(101)-oriented α-cristobalite SiO2 with a single-silanol surface concentration of 4.9 × 10¹⁴ cm⁻², C atom (in C6H18N3V; bonded to 3 H and N; one of 6 alike) of the adsorbed product of the step O-H* + V(NMe2)4 → O-V(NMe2)3* + HNMe2, 0.61 nm⁻² coverage by HSE06 ΔSCF on r2SCAN+rVV10 geometries (remark: not checked against measurements; the product may have lower forms) -> XPS chemical shift of C 1s vs. C bonded to 4 H in CH4(g) 0.15 eV
Si–Si bond cleavage in the SiGe cluster model Si(OH)3-Si(SiH3)2GeH3 by F⁻ in aqueous solution, explicit solvation by 3 further H2O, 1 mol dm⁻³ etchant, by an associative mechanism by PBE0-D3(BJ)/SMD//B3LYP-D4 (remark: this method missed its lab check; the change with temperature is unreliable) -> log10 k (Eyring, per bond, k in s⁻¹, 80 °C, 1 M etchant) 4.5
AlN, Hf-for-Al substitution neighboring H at an interstitial site, charge +1, spin 1/2, about Cs symmetry, nucleus: N with 4 Al at 1.90 to 1.92 Å and 1 H at 2.05 Å, 2.05 Å from the atom with the most spin, mean of 2 alike by r2SCAN on HSE06 geometries (remark: this charge is never the stable one) -> CQ(¹⁴N) 0.40 MHz, N↑ − N↓ in the atom's Voronoi cell 0.086 electrons
α-In2Se3-type In2S3 bilayer with AbBcA BaCcB stacking and the fourfold-coordinated cations of both layers away from the interface, compressed along the stacking direction at 1 GPa, stacking written bottom first, anions in caps by rev-vdW-DF2 with spin-orbit coupling (remark: not checked against measurements; a layer's own planes slip at some shifts, so it may keep its form only by symmetry) -> difference in mean electrostatic potential at the atomic sites (upper layer minus lower) 15.4 mV